First-principles data

PET-MAD-S 1.6+D3(BJ) (machine-learned potential) predicts that GaAl4P5 (Imm2) (remark: without LO-TO splitting) has a highest Γ-point phonon frequency of 459 cm⁻¹.